Computed values

[PBEsol] B2 MgSc, -1.6% uniaxial strain along [110]: V/N = 22.4 Å^3/atom
[optB88-vdW] Rb3Cl2I [P-6m2]: V/N = 39.1 Å^3/atom
[PBEsol] Ti3Nb3Al2C4 [#156], +1% uniaxial strain along [11-20]: V/N = 12.8 Å^3/atom
[PET-MAD-S 1.6 (machine-learned potential)] ordered Sn0.4Ge0.6S0.4Te0.6 [#8], -2.4% uniaxial strain along [010]: V/N = 27.2 Å^3/atom